First-principles data

r²SCAN run on In2Ca3N4 (space group C2/c) finished: distance to the next valence band = 0.18 eV